DFT results

r²SCAN predicts that Sc₂GaGe (scandium gallium germanide) [Amm2] has a perceptual lightness L* of 73, a redness (a*) of -5, a CIE b* of 2 and a chroma C* of 6.
r2SCAN+rVV10 gives NaLiTe (sodium lithium telluride) [Pnma] an a-axis hole mass mh,a of 0.40 m_0, a mh* (∥ c) of 1.4 m_0 and a hole effective mass along [010] of 3.2 m_0.